Calculated properties

At the DFT-r2SCAN level, fresnoite-type Ba2TiGe2O8 (P4bm) shows an average QTAIM atomic volume of Ba of 25.5 Å3, an average QTAIM atomic volume of Ti of 7.9 Å3, an average QTAIM atomic volume of Ge of 8.4 Å3 and an average QTAIM atomic volume of O of 16.3 Å3.